r²SCAN run on TiIr8(110) (I4/mmm, No. 139), 5.7 Å film finished: calculated bandgap energy = 0.00 eV
PET-OMat-S (machine-learned potential) run on Lu2ScAlO6 (R3), Pb substituting for Sc, 1 in 4 finished: substitution energy = 7.49 eV